First-principles data

[r²SCAN ΔSCF on r²SCAN+rVV10 geometries] pristine GaAs (110) facet, Ga atom (in C4H10Ga; bonded to 2 C, and to 2 As of the surface) of reacted GaEt3 (split into C4H10Ga (on As) and C2H5 (on Ga)), surface coverage 0.74 nm⁻² (remark: its lab check passed, but had no case like this; its calibration, in a metal, may not carry over; other products may be lower): Ga 2p3/2 binding energy (referenced to the vacuum level of the adsorbate-free surface, calibrated to one measured line) = 1121.80 eV
[HSE06 ΔSCF on r²SCAN+rVV10 geometries] pristine GaN (10-10) facet, surface Ga atom (bonded to 3 N, and to Ru of the adsorbate; 0.3 Å above the adsorbate-free surface's top heavy atom) beside intact adsorbed RuCp2, surface coverage 1.01 nm⁻² (remark: its lab check passed, but had no case like this; partly dissociated, with a bond stretched by over 18%; its calibration, in a metal, may not carry over): Ga 2p3/2 binding energy (referenced to the vacuum level of the adsorbate-free surface, calibrated to one measured line) = 1121.27 eV
[HSE06 ΔSCF on r²SCAN+rVV10 geometries] amorphous HfO2 surface at a coverage of 6.7 F atoms per nm², Ga atom (bonded to 3 C, and to O of the surface) of intact adsorbed GaMe3, surface coverage 0.84 nm⁻² (remark: its lab check passed, but had no case like this; one small patch, and a learned potential made the glass; the surface is metastable, as it has a lower form; its calibration, in a metal, may not carry over): Ga 2p3/2 binding energy (referenced to the vacuum level of the adsorbate-free surface, calibrated to one measured line) = 1122.40 eV
[PBEsol ΔSCF on r²SCAN+rVV10 geometries] clean Ge(100)-p(2×2) surface with asymmetric dimers, Ga atom (bonded to 3 C, and to Ge of the surface) of intact adsorbed GaMe3, surface coverage 0.78 nm⁻² (remark: its lab check passed, but had no case like this; its calibration, in a metal, may not carry over; at best metastable, as a reacted form is lower): Ga 2p3/2 binding energy (referenced to the vacuum level of the adsorbate-free surface, calibrated to one measured line) = 1120.14 eV
[r²SCAN ΔSCF on r²SCAN+rVV10 geometries] pristine In0.5Ga0.5As (110) facet, surface Ga atom (bonded to 3 As, and to N of the adsorbate; 0.5 Å below the adsorbate-free surface's top heavy atom) beside intact adsorbed pyridine, surface coverage 0.69 nm⁻² (remark: its lab check passed, but had no case like this; the alloy is an ordered stand-in; its calibration, in a metal, may not carry over): Ga 2p3/2 binding energy (referenced to the vacuum level of the adsorbate-free surface, calibrated to one measured line) = 1121.83 eV
[r²SCAN ΔSCF on r²SCAN+rVV10 geometries] low-cristobalite SiO2 (101) facet terminated by single silanols at 4.9/nm², Ga atom (in C6H18ClGaSbSi2; bonded to Cl and Sb, and to 2 O of the surface) of the adsorbed product of the step O-GaCl2* + Sb(SiMe3)3 → O-GaCl(Sb(SiMe3)2)* + SiMe3Cl (earlier: GaCl3 monomer binds at O-H and loses Cl as HCl), surface coverage 0.61 nm⁻² (remark: its lab check passed, but had no case like this; its calibration, in a metal, may not carry over; the product may have lower forms; less sure, as electrons probably drifted into a level that the hole pulls down): Ga 2p3/2 binding energy (referenced to the vacuum level of the adsorbate-free surface, calibrated to one measured line) = 1123.46 eV
[HSE06 ΔSCF on r²SCAN+rVV10 geometries] pristine (010) facet of β-phase Ga2O3, surface Ga atom (bonded to 3 O, and to Cl of the adsorbate; 0.1 Å below the adsorbate-free surface's top heavy atom; one of 4 alike) beside reacted SiCl4 (split into Cl2Si (on O) and 2 × Cl (on Ga)), surface coverage 0.73 nm⁻² (remark: its lab check passed, but had no case like this; the surface is metastable, as it has a lower form; its calibration, in a metal, may not carry over; other products may be lower): Ga 2p3/2 binding energy (referenced to the vacuum level of the adsorbate-free surface, calibrated to one measured line) = 1123.63 eV